First-principles data

optB86b-vdW gives a sheet of VSn2S6 [R-3] (2 layers) a work function of 6.20 eV.

DFT-HSE06 gives the (10$\bar{1}$1) surface plane of Pd$_{2}$Te$_{3}$ [R$\bar{3}$c] (thickness t = 11.5 Å) a work function of 5.12 eV.

DFT-r2SCAN gives the (11$\bar{2}$0) surface plane of Cr$_{2}$Ti$_{2}$CN$_{3}$ [R$\bar{3}$m] (thickness t = 5.9 Å) (remark: doubtful) a work function of 4.04 eV.

DFT (LDA) gives the (010) surface plane of Hg$_{2}$As$_{3}$Br [C2/c] (thickness t = 9.3 Å) a work function of 5.49 eV.

DFT-r2SCAN gives the (110) surface plane of Al$_{3}$ZnNi$_{4}$ [P4/mmm] (thickness t = 4.0 Å) a work function of 4.70 eV.

DFT-PBEsol gives a (110)-cut slab of Pd$_{2}$RuHf$_{3}$ (thickness t ≈ 9 Å) a work function of 4.10 eV.

r2SCAN+SOC gives the (110) surface plane of PtTi [P4/mmm] (thickness t = 9.8 Å) a work function of 4.30 eV.

HSE12 gives the (110) surface plane of Pt$_{2}$CoGe$_{4}$ [C2/m] (thickness t = 9.5 Å) a work function of 4.63 eV.

DFT-HSE06 gives the (001) surface plane of Ag$_{2}$Pd$_{3}$Pt [P2$_{1}$/m] (thickness t = 8.4 Å) a work function of 4.79 eV.

DFT (LDA) gives the (001) surface plane of Y$_{2}$MgSe$_{3}$ [I4/mmm] (thickness t = 8.6 Å) a work function of 2.69 eV.

vdW-DF2 predicts that the (100) surface of Co4Ni [C2/m] (10.6 Å film) has a work function of 4.49 eV.

DFT-r2SCAN gives the (10-11) surface of Cu6Al [R-3m] (11.2 Å film) a work function of 4.43 eV.